Computed values

Formula	Symmetry	Functional	Remark	Alloy formation enthalpy from the I4/mmm parent compounds Sn2CdS3 and Sn2CdTe3 [meV/atom]
orthorhombic Cd2Sn4Te5S	Cmmm, No. 65	DFT (LDA)	doubtful: the cell and its end members may not have kept one structure	35.47